First-principles data

With r2SCAN, we obtain for the (010) surface of VSn2 (Fddd) (9.5 Å film) a specific surface energy of 1.06 J/m^2. With r2SCAN, we obtain for the (10-10) surface of NbC (P63/mmc) (10.8 Å film) a specific surface energy of 2.63 J/m^2. In experiments on NbC (Fm-3m), the mean surface energy is 2.35 J/m². With BLYP, we obtain for zirconia(0 1 0) (Pnma) (t_film = 8.0 Å) (remark: doubtful: it includes the strain energy of another functional's geometry) a specific surface energy of 0.49 J/m^2. When ZrO2 (monoclinic, P21/c) is measured, the mean surface energy is 3.4 J/m² (surface enthalpy, anhydrous surface, averaged over facets, calorimetry on nanoparticles). Calculations on alpha-quartz silica(0001) (t_film = 10.9 Å) with SevenNet-l3i5 (machine-learned potential) yield a specific surface energy of 2.19 J/m^2. Measurements on SiO2 (quartz, P3121) find a mean surface energy of 0.78 J/m² (powder). Calculations on germanium dioxide(0 0 1) (I41/amd) (t_film = 9.1 Å) with PBEsol yield a specific surface energy of 1.89 J/m^2. Calculations on wurtzite cadmium selenide(10-10) (P63mc) (t_film = 11.4 Å) with PET-OMat-S (machine-learned potential) yield a specific surface energy of 0.23 J/m^2. Calculations on the (0 1 0) surface plane of MgSb2 (magnesium antimonide) (P21/m) (t_film = 10.1 Å) with optB88-vdW (remark: doubtful: it includes the strain energy of another functional's geometry) yield a specific surface energy of 0.56 J/m^2. With AM05, we obtain for the (1 1 0) surface plane of tetrataenite (NiFe) (t_film = 3.5 Å) a specific surface energy of 2.99 J/m^2. Calculations on AlIn2P2Sb(1 0 0) (Imm2) (t_film = 4.2 Å) with PET-OMat-S (machine-learned potential) yield a specific surface energy of 0.43 J/m^2. With r2SCAN, we obtain for CuPt-ordered In2AsSb(11-20) (t_film = 6.7 Å) (remark: doubtful: it includes the strain energy of another functional's geometry) a specific surface energy of 0.50 J/m^2. Calculations on AlGa2SbAs2(1 0 0) (Imm2) (t_film = 6.2 Å) with RPBE (remark: doubtful: it includes the strain energy of another functional's geometry) yield a specific surface energy of 0.49 J/m^2. With RPBE, we obtain for zirconium monosulfide(1 1 0) (P4/nmm) (t_film = 10.2 Å) (remark: doubtful: it includes the strain energy of another functional's geometry) a specific surface energy of 0.46 J/m^2. Calculations on Nb2CN(1 0 0) (Imm2) (t_film = 6.0 Å) with PBEsol yield a specific surface energy of 3.23 J/m^2. With LAK, we obtain for the (010) surface of BiSb (P21/m) (13.4 Å film) (remark: doubtful: it includes the strain energy of another functional's geometry) a specific surface energy of 0.32 J/m^2. With SevenNet-0 (machine-learned potential), we obtain for the (0001) surface plane of Sc3Al intermetallic (P63/mmc) (t_film = 5.0 Å) a specific surface energy of 1.32 J/m^2. Calculations on the (11-20) surface plane of LiGaGe (lithium gallium germanide) (P63mc) (t_film = 4.2 Å) with LDA (remark: doubtful: it includes the strain energy of another functional's geometry) yield a specific surface energy of 0.89 J/m^2. With RPBE, we obtain for the (1 0 0) surface plane of SrAl4 intermetallic (I4/mmm) (t_film = 8.9 Å) (remark: doubtful: it includes the strain energy of another functional's geometry) a specific surface energy of 0.70 J/m^2. Calculations on lanthanum monosilicide(1 0 0) (Cmcm) (t_film = 11.5 Å) with SevenNet-l3i5 (machine-learned potential) yield a specific surface energy of 1.01 J/m^2. With MACE-MPA-0 (machine-learned potential), we obtain for WGeSi(0 1 0) (Fmm2) (t_film = 7.0 Å) a specific surface energy of 1.48 J/m^2. With LDA, we obtain for the (11-20) surface plane of InAlN2 (indium aluminum nitride) (R3m) (t_film = 8.3 Å) (remark: doubtful: it includes the strain energy of another functional's geometry) a specific surface energy of 1.80 J/m^2. Calculations on L10 GaMn(1 1 0) (P4/mmm) (t_film = 11.5 Å) with CHGNet 0.3.0 (machine-learned potential) yield a specific surface energy of 0.75 J/m^2. With LDA, we obtain for the (1 0 0) surface plane of HfW intermetallic (Cmmm) (t_film = 8.3 Å) (remark: doubtful: it includes the strain energy of another functional's geometry) a specific surface energy of 2.57 J/m^2. Calculations on chalcopyrite cadmium germanium arsenide(1 1 0) (t_film = 4.2 Å) with PET-OMat-S (machine-learned potential) yield a specific surface energy of 0.39 J/m^2. With SCAN, we obtain for the (10-10) surface of wurtzite AlAs (P63mc) (17.4 Å film) (remark: doubtful: it includes the strain energy of another functional's geometry) a specific surface energy of 0.79 J/m^2. With PET-OMat-S (machine-learned potential), we obtain for the (100) surface of Co2HfSi2 (I4/mmm) (5.5 Å film) a specific surface energy of 2.44 J/m^2. Calculations on hexagonal close-packed zinc(11-20) (t_film = 9.2 Å) with CHGNet 0.3.0 (machine-learned potential) yield a specific surface energy of 0.44 J/m^2. When Zn (P63/mmc) is measured, the mean surface energy is 0.83 J/m² (solid at melting point). With PBE, we obtain for In2NP(11-20) (P3m1) (t_film = 9.5 Å) a specific surface energy of 0.41 J/m^2. Calculations on the (110) surface of NbP (I41md) (8.2 Å film) with PBEsol yield a specific surface energy of 2.49 J/m^2. Calculations on CdBaPF(1 0 0) (P4/nmm) (t_film = 6.4 Å) with BLYP (remark: doubtful: it includes the strain energy of another functional's geometry) yield a specific surface energy of 0.57 J/m^2. Calculations on LaSO(1 1 0) (Cmce) (t_film = 8.0 Å) with LDA (remark: doubtful: it includes the strain energy of another functional's geometry) yield a specific surface energy of 1.19 J/m^2. With PET-MAD-S 1.6 (machine-learned potential), we obtain for Ta3CN2(0 1 0) (Amm2) (t_film = 4.6 Å) a specific surface energy of 3.14 J/m^2. With optB86b-vdW, we obtain for pyrite-type silicon diphosphide(0 0 1) (t_film = 5.7 Å) (remark: doubtful: it includes the strain energy of another functional's geometry) a specific surface energy of 0.72 J/m^2.